When the reaction Ru(CH2CHCH2)2(cod)* → Ru(CH2CHCH2)(CH2CHCH)(cod)* + H* on Ru(0001) precovered with 1.9 CH2CHCH2 per nm² (1.59 nm² cell, cod: 1,5-cyclooctadiene) is calculated with optB88-vdW//rev-vdW-DF2 (remark: the same calculation in rev-vdW-DF2 missed its lab check on clean surfaces' barriers), the activation barrier relative to the adsorbed reactant is 0.26 eV and the transition-state destabilization relative to the clean surface, both energies referenced to the gas (positive = less stable) is 0.10 eV.
We ran r2SCAN molecular dynamics on the recoil ejection of HfF3 from the surface of fluorinated monoclinic HfO2(001), with 7.6 bridging F per nm², then modified (added HF: 0.9 per nm²) (E_kick = 11.89 eV away from the surface along its normal, on HfF3 as a whole incl. bridging ligands, single run, 4 Hf-O and 2 F-Hf anchoring bonds, Hf 1.74 Å below the topmost atom, 1.06 nm² cell, 0 K, fragment tracked as kicked atoms with attached ligands, dissociated ones removed) (remark: may be off, as the trajectory didn't conserve energy well) and found that its peak restoring force F_max on the ejecting fragment is 5.10 eV/Å and its vertical rise of the escaping fragment at the force maximum is 0.49 Å.
We ran PBEsol + spin-orbit coupling + Landauer transport on ruthenium at a Σ7 (321)[-111] symmetrical tilt grain boundary in face-centered cubic iridium (replacing Ir, 3.62 solute atoms per nm²) (remark: the same calculation in r2SCAN missed its lab check on pure metals' clean boundaries; the solute hardly binds there; the solute's site lies off the boundary plane; may not be converged) and found that its increase in resistance-area product over the clean boundary is 0.057 fΩ m², its area-specific resistance is 0.800 fΩ m², its mean electron reflection probability is 60.5 % and its specific Landauer conductance (per unit area) is 0.7557 ×10¹⁵ S/m².
We ran LAK on r2SCAN geometries on an O atom (bonded to 1 In and 3 Ga; 2.68 Å from the defect) at an O vacancy holding two H (charge 0; as two H on metals; the missing O was bonded to 1 In and 2 Ga; nearest metals Ga at 2.0 Å, Ga at 2.1 Å, In at 2.4 Å, In at 2.9 Å and Ga at 3.6 Å) in non-crystalline In-Ga oxide of metal composition In:Ga = 2:1 (remark: such values missed their lab check; a learned potential made the glass) and found that its ¹⁷O quadrupole coupling constant (C_Q) is 2.10 MHz.
We ran rev-vdW-DF2//r2SCAN+rVV10 on the reaction OH* → O* + H* (ligand's decomposition on a metal; following H2O → OH* + H) on bare Cu(111) (0.88 nm² cell) (remark: not checked against measurements) and found that its reaction energy is 0.69 eV and its ΔE to the best-site product found is 0.61 eV.
We ran DD-r2SCAN + one-dimensional multiphonon theory with HSE06 coupling on interstitial N in HfZrO4 [Pc] (net spin 0 μB at charge +3 and 1 μB at charge +2, in a metastable form at charge +2) (remark: the carrier changes its orbital on the way; one vibration describes it poorly; from an extrapolated curve; near or past the s-wave limit, so it only shows fast capture; such values missed their lab check badly, and real capture can be far faster) and found that its σn (direct multiphonon, 300 K, q = +3) is 2.4e-12 cm².
We ran vdW-DF2 on HCOOH/TiN(111) (Ti-terminated, clean) (undissociated, 1.08 molecules/nm²) (remark: the program warned about an electronic state; may include a change of the slab's magnetic state; at best metastable, as a reacted form is lower in r2SCAN+rVV10) and found that its d_min(C_ads-Ti_surf) is 2.17 Å.
We ran PBEsol on HSE06 geometries on a Cd–Mn defect pair (Cd_Ga–Mn_Ga) in wurtzite gallium mononitride (charge +1, spin 1, about Cs symmetry, nucleus: Ga with 4 N at 1.92 to 2.02 Å, 3.19 Å from the atom with the most spin, mean of 2 alike) (remark: the isotropic part lacks core polarization) and found that its ⁶⁹Ga isotropic hyperfine coupling is 27.9 MHz and its ⁶⁹Ga anisotropic hyperfine parameter b (A∥ = a + 2b) is 2.50 MHz.
We ran DFT (r2SCAN) on a Zn atom (bonded to 3 O; to 4 O without the defect; 1.55 Å from the defect) at an O vacancy (charge 0; the missing O was bonded to 1 In and 3 Zn; nearest metals Zn at 1.6 Å, Zn at 1.8 Å, Zn at 1.8 Å, In at 2.6 Å and Zn at 3.1 Å) in non-crystalline In-Zn oxide of metal composition In:Zn = 1:3 (remark: not checked against measurements; a learned potential made the glass; with the core hole its sign may differ) and found that its initial-state Zn 1s binding energy relative to the average for zinc in the defect-free film is 0.70 eV and its initial-state Zn 1s core-level shift (CLS) from the same atom's binding energy in the pristine structure is 0.69 eV.
We ran PBEsol on r2SCAN geometries on vacancy-assisted La migration in orthorhombic IrSi (iridium monosilicide) [Pnma, no. 62] (at a Si lattice site with a paired Si vacancy, cell axes ordered b < a < c, rich limits bounded by the pure elements or by spontaneously forming vacancies, no competing compounds included) (remark: the same calculation in r2SCAN missed its lab check; may not be converged with the cell's size; an upper bound; diffusion in real samples may be far faster) and found that its Q with thermal equilibrium vacancies (Ir-rich limit) is 1.88 eV and its Q with thermal equilibrium vacancies (Si-rich limit) is 3.33 eV.
When the reactant complex of the gas-phase abstraction Rh(MeCp)(chd) + O → Rh(cyclo[C(CH2)CHCHCHCH])(chd) + OH (triplet; chd: 1,3-cyclohexadiene) is calculated with ωB97X-D3(BJ), the scissile C–H bond distance is 1.10 Å, the bond order (Mayer) of the C–H bond broken on going from reactants to products is 0.96, the O–H distance (bond formed in the reaction) is 3.10 Å and the Mayer bond index of the O-H bond that the reaction creates is 0.00.
We ran hybrid DFT (HSE06) on interstitial O near the interface of amorphous HfO2 on amorphous InGaZnO4 (3.8 Å into the amorphous HfO2 from interface 1, bonded to 3 Hf at charge +2, bonded to 1 Ga + 2 Hf + 1 In at charge -2, Fermi level at the VBM of amorphous InGaZnO4, against O2 molecules) (remark: one site in one model; the defect moves or rebonds away from this site; not converged with the cell's size; not checked against measurements) and found that its defect formation energy E_f for q = +2 is -2.53 eV.
When a Cl atom (in CH3AlCl; bonded to Al) of reacted AlMe2Cl (split into CH3AlCl2 (with Cl from the slab, on Cl) and CH3 (on Si)) on (2×1)-reconstructed Si0.5Ge0.5(100) with each dimer atom capped by a single Cl (adsorbed at an areal density of 0.82/nm²) is calculated with r2SCAN ΔSCF on r2SCAN+rVV10 geometries (remark: its lab check passed, but had no case like this; one random arrangement of the alloy; other products may be lower), the Cl 2p3/2 binding energy (referenced to the vacuum level of the adsorbate-free surface, calibrated to one measured line) is 204.22 eV.
When SiHI2(ads) on TiSi2(111) (C54 phase, Si-terminated, precovered with C6H6 at 1.7 × 10¹⁴ cm⁻²) (1.82 nm² of surface per periodic cell) is calculated with rev-vdW-DF2, the d_min(Si–Ti), adsorbate Si to surface Ti is 2.57 Å, the shortest adsorbate-surface Si-Si bond length is 2.77 Å, the longest intra-adsorbate I-Si bond length is 2.64 Å and the d_Si–H of the adsorbed species is 1.51 Å.
When an N atom (bonded to 2 C) of intact adsorbed 1,2,4-triazole on clean (0001) surface of cobalt (adsorbed at an areal density of 1.19/nm²) is calculated with r2SCAN ΔSCF on r2SCAN+rVV10 geometries (remark: its lab check passed, but had no case like this; a charge-transfer final state, so the main line may lie higher), the N 1s core-level binding energy (CLBE, Fermi-level reference, aligned to one measured peak) is 399.15 eV.
We ran DFT (r2SCAN) on a Si–Sr defect pair (Si_La–Sr_La) in hexagonal lanthanum sesquioxide (charge -2, atom: O with 1 Si at 1.71 Å, 2 La at 2.50 to 2.57 Å and 1 Sr at 2.75 Å, 1.7 Å from the defect) and found that its ground-state q_Bader(O) is -1.56 e and its change in O Bader charge relative to the perfect crystal is -0.20 e.
When a free-standing wire, 1.47 nm across and running along [100], of cubic OsAl [Pm-3m, no. 221] (longitudinal transport at 300 K, one 38-atom Al19Os19 unit per period) is calculated with PBEsol on rescaled r2SCAN geometries (remark: not checked against measurements; functionals differ widely on its moments), the conductance in the ballistic limit (Fermi energy shifted by -0.2 eV) is 22.9 G₀, the conductance in the ballistic limit (Fermi energy shifted by -0.1 eV) is 19.8 G₀, the conductance in the ballistic limit (Fermi energy shifted by +0.1 eV) is 17.7 G₀ and the conductance in the ballistic limit (Fermi energy shifted by +0.2 eV) is 16.9 G₀.
When SiH2(NHtBu)2 adsorbed on fluorinated rutile SnO2(110), with 4.7 terminal F and 4.7 bridging F per nm² (coverage 0.58 per nm², intact) is calculated with r2SCAN+rVV10 (remark: the gap nearly closes, so it's sensitive to the cell and method; at best metastable, as a reacted form is lower in r2SCAN+rVV10), the adsorbate net charge from Bader analysis is 0.86 e, the adsorption-induced change in vacuum level, ΔE_vac is -2.35 eV and the absolute Hirshfeld spin moment of the adsorbate is 0.84 Bohr magnetons.
When C on N's site next to Ga on Al's site in wurtzite AlN [P63mc] (charge 0, spin 1/2, about C1 symmetry, nucleus: Al with 3 N at 1.87 to 1.92 Å and 1 C at 1.95 Å, 1.95 Å from the atom with the most spin) is calculated with PBEsol on HSE06 geometries, the aluminum-27 nuclear quadrupole coupling eQV_zz/h is 4.37 MHz and the local spin population from Voronoi analysis is 0.025 electrons.
When Pca2₁ ZrO2 with an uncompensated oxygen-vacancy concentration of 1.56% of the O sublattice (biaxially strained (+2%) (111) film, Zr32O63 cell, single-domain reversal with O anions crossing the cation planes, through the Pbcm structure) is calculated with DFT (LDA) (remark: the same calculation in r2SCAN+rVV10 missed its lab check; real films switch at far lower fields), the ideal coercive field from the steepest point of the switching energy profile, forward is 15.0 MV/cm and the backward intrinsic coercive field (maximum-slope estimate from the switching path) is 15.1 MV/cm.
We ran r2SCAN+rVV10 on wurtzite ZnO with 25% Ca on the cation sublattice ((0001) thin film under -2% biaxial strain, one quasirandom Zn36Ca12O48 supercell) and found that its V per cation is 25.28 Å³, its axial ratio c/a is 1.620, its average internal parameter u is 0.3799 and its average biaxial film stress σf (compressive negative) is -2.7 GPa.
When a single Ni adatom at a B step (with a triangular microfacet) of Rh(111) is calculated with DFT-PBEsol (remark: the same calculation in r2SCAN+rVV10 missed its lab check on metal adatoms), the adatom adsorption energy at the lower step edge, referenced to the isolated atom (negative if bound) is -5.109 eV.
We ran rev-vdW-DF2 on Mo(100) with one top-layer Mo atom replaced by Ni (remark: this method missed its lab check on pure metals; reference state: run without spin, though it may be magnetic) and found that its segregation energy ΔE_seg referenced to a like site 4.6 Å beneath the surface (negative values favour this site) is -1.68 eV.
We ran rev-vdW-DF2 on r2SCAN+rVV10 geometries on one CH4 molecule in non-crystalline GeSe2 (at the bottleneck of one simulation cell, centered 2.5 Å from the nearest atom of the unperturbed glass, shortest guest–host contact H···Se 2.51 Å) (remark: not checked against measurements; a learned potential made the glass) and found that its energy barrier for permeation from the gas phase to the highest saddle point on the most favourable path through the glass is 0.92 eV and its Ea for diffusion (highest transition state on the easiest route through the glass vs. the most stable site) is 1.22 eV.
When a Zn atom (bonded to 4 O at 1.89 to 2.23 Å) in amorphous multicomponent oxide with In, Ga and Zn cations in a mole ratio of 1:2:1 (pristine, quenched model 6) is calculated with r2SCAN with semicore states (remark: such values missed their lab check; a learned potential made the glass), the C_Q(⁶⁷Zn) is 28.4 MHz.
We ran r2SCAN+rVV10//rev-vdW-DF2 on the Ru(CH3C(CH)C(CH2)CH3)(CO)3 surface species on the Al/Ru-terminated (110) facet of RuAl (remark: the same calculation in rev-vdW-DF2 missed its lab check; the slab's lower magnetic state isn't used) and found that its formation energy relative to Ru(s), CH4(g), H2O(g) and H2(g) is 8.73 eV.
When polar orthorhombic Hf0.5Zr0.5O2 (space group Pca2_1) with 3.12% of the cations replaced by Y and 1.56% of the anions replaced by F (σ = 0, Zr16Hf15YO63F SQS (one configuration), monodomain, direction 1 = longest axis, direction 3 = +P defined from the fluorite structure) is calculated with DFT-PBEsol (remark: not checked against measurements), the elastic stiffness coefficient c11 (Voigt notation) is 372 GPa, the elastic stiffness coefficient c22 (Voigt notation) is 382 GPa, the elastic stiffness coefficient c33 (Voigt notation) is 372 GPa, the elastic stiffness coefficient c23 (Voigt notation) is 128 GPa, the elastic stiffness coefficient c13 (Voigt notation) is 115 GPa and the elastic stiffness coefficient c12 (Voigt notation) is 148 GPa.
We ran PBEsol ΔSCF on r2SCAN+rVV10 geometries on a C atom (in C5MoO5; bonded to O and Mo, and to N of the surface; C-O 1.35 Å, C-Mo 2.46 Å, C-surface N 1.33 Å) of reacted Mo(CO)6 (split into C5MoO5 (on N and Si) and CO (on N and Si)) on clean (0001) surface of β-Si3N4 (adsorbed at an areal density of 0.67/nm²) (remark: not checked against measurements; the surface is metastable, as it has a lower form; other products may be lower; less sure, as electrons probably drifted into a level that the hole pulls down) and found that its C 1s binding energy shift referenced to the C bonded to O and Mo in gas-phase hexacarbonylmolybdenum is -0.94 eV.
When C_O + H near the interface of amorphous HfO2 on amorphous InGa3Zn2O8 (z = 0.1 Å into amorphous HfO2, with z = 0 at interface 1) is calculated with HISS (remark: one site in one model; shallow levels aren't counted; the passivant doesn't stay bonded at the defect; includes a wider rearrangement of the stack; its depth differs with its charge), the equilibrium trap charge state with EF at Ev of a-InGa3Zn2O8 is 7 e and the q at EF = E_CBM of amorphous InGa3Zn2O8 is 5 e.
When an O atom (bonded to 1 In and 2 Ga; 3.67 Å from the defect) at an O vacancy (charge +2; the missing O was bonded to 1 In and 2 Ga; nearest metals Ga at 2.2 Å, In at 2.2 Å, Ga at 2.8 Å, Zn at 3.0 Å and In at 3.1 Å) in amorphous multicomponent oxide with In, Ga and Zn cations in a mole ratio of 2:3:1 is calculated with LAK on r2SCAN geometries (remark: such values missed their lab check; a learned potential made the glass), the ¹⁷O quadrupole coupling constant (C_Q) is 5.23 MHz.
We ran DFT-PBEsol on Ta36Si54C10 (amorphous) (from a melt-quench simulation) (remark: some light atoms bonded to each other; a learned potential made the glass) and found that its C-to-closest-C separation (typ.) is 3.06 Å, its typical distance from C to its nearest Ta neighbor is 2.12 Å, its typical distance from C to its nearest Si neighbor is 2.24 Å, its Ta-to-closest-Ta separation (typ.) is 2.94 Å, its typical distance from Ta to its nearest Si neighbor is 2.58 Å and its Si-to-closest-Si separation (typ.) is 2.43 Å.
When an O vacancy plus added NH near the interface between amorphous SiO2 and the amorphous InGaZnO4 beneath it (z = 0.3 Å into amorphous SiO2, with z = 0 at interface 1) is calculated with hybrid DFT (HSE06) (remark: one site in one model; a metastable level; the passivant doesn't stay bonded at the defect; includes a wider rearrangement of the stack; this method missed its lab check), the Et − Ev (+2/+1), a-InGaZnO4 is 1.78 eV.